orthorhombic MgCuVO₄ (Cmcm, #63); r2SCAN; static dielectric constant 12
baddeleyite-type NbNO (P2₁/c, #14), +1% isotropic strain within the (010) plane; r2SCAN+D3(BJ); static dielectric constant 29
rhombohedral RbMgH₃ (R3̄m, #166); r2SCAN; static dielectric constant 8
monoclinic Na₂LaScSeS₃ (Pm, #6), -1% isotropic strain within the (010) plane; r2SCAN; static dielectric constant 17
trigonal AcHgO₆I (P312, #149), +3% biaxial strain in (0001), no Poisson relaxation; r2SCAN+D3(BJ); static dielectric constant 18
cubic CsPd₂H (Fd3̄m, #227); PBEsol (remark: doubtful); static dielectric constant 14
MgZn3Te4 (P-4m2); PBEsol; static dielectric constant 11
hexagonal BaPdO₃ (P6₃mc, #186), under uniaxial strain of +1.2% in the [112̄0] direction; PBEsol; static dielectric constant 15